DFT results

[DFT (r2SCAN)] O₆Ta₃Zr (No. 148): density = 8.666 g/cm^3, mean nearest-neighbour distance = 2.051 Å, a = 8.160 Å, c-axis length = 14.55 Å, mean nearest-neighbour (NN) distance of tantalum for a coordination number of 5 = 2.139 Å
[DFT (r2SCAN)] Cu₂La₂Zn (No. 71): density = 7.163 g/cm^3, mean nearest-neighbour distance = 2.787 Å, a = 4.380 Å, lattice parameter b = 5.316 Å, c-axis length = 9.364 Å, avg. NN distance at the Cu site (10 neighbors) = 2.931 Å
[DFT (r2SCAN)] Cu₅W (No. 155): density = 11.23 g/cm^3, mean nearest-neighbour distance = 2.557 Å, a = 4.470 Å, c-axis length = 12.86 Å, avg. NN distance at the Cu site (12 neighbors) = 2.595 Å
[DFT (r2SCAN)] HfSi2C3 (P3m1): density = 6.176 g/cm^3, mean nearest-neighbour distance = 1.942 Å, a = 3.227 Å, c-axis length = 16.14 Å, avg. NN distance at the Hf site (4 neighbors) = 2.104 Å
[DFT (r2SCAN)] CaZnGa2Si (Imm2): density = 4.799 g/cm^3, mean nearest-neighbour distance = 2.620 Å, a = 4.184 Å, lattice parameter b = 4.371 Å, c-axis length = 10.33 Å, avg. NN distance at the Zn site (4 neighbors) = 2.548 Å
[DFT (r2SCAN)] ordered In₀.₄Al₀.₆Sb (No. 119): density = 4.820 g/cm^3, mean nearest-neighbour distance = 2.715 Å, a = 4.480 Å, c-axis length = 31.56 Å, avg. NN distance at the Sb site (4 neighbors) = 2.741 Å
[DFT (r2SCAN)] MgV₂O₆ (magnesium metavanadate) (No. 12), pressure: 16 GPa: density = 4.180 g/cm^3, mean nearest-neighbour distance = 1.728 Å, shortest bond length from V to its first coordination sphere = 1.666 Å, longest V bond length in the first coordination shell = 2.088 Å, ΔV/V = -24.30 %
[DFT (PBEsol)] Hf₂NSe (No. 160): density = 12.47 g/cm^3, mean nearest-neighbour distance = 2.372 Å, a = 3.325 Å, c-axis length = 18.78 Å, avg. NN distance at the N site (6 neighbors) = 2.259 Å
[DFT (r2SCAN)] Mn₃MoNb₃Ta₃W₂ (No. 44): density = 12.90 g/cm^3, mean nearest-neighbour distance = 2.720 Å, a = 4.451 Å, lattice parameter b = 13.34 Å, c-axis length = 6.288 Å, mean nearest-neighbour (NN) distance of molybdenum for a coordination number of 8 = 2.719 Å
[hybrid DFT (HSE06)] HgMn₄STe₄ (No. 160) (remark: not the ground state): density = 5.117 g/cm^3, mean nearest-neighbour distance = 2.683 Å, a = 4.457 Å, c-axis length = 54.49 Å, avg. NN distance at the Mn site (4 neighbors) = 2.715 Å
[DFT (r2SCAN)] SrSiO3 (P212121): density = 3.824 g/cm^3, mean nearest-neighbour distance = 1.783 Å, a = 4.415 Å, lattice parameter b = 5.367 Å, c-axis length = 12.00 Å, avg. NN distance at the Sr site (7 neighbors) = 2.665 Å; vs experiment: SrSiO3 (monoclinic, C2/c): density = 3.65 g/cm³
[DFT (r2SCAN)] CrSb₄W (No. 97): density = 9.495 g/cm^3, mean nearest-neighbour distance = 2.885 Å, mean nearest-neighbour (NN) distance of chromium for a coordination number of 10 = 2.889 Å, mean nearest-neighbour (NN) distance of tungsten for a coordination number of 10 = 2.889 Å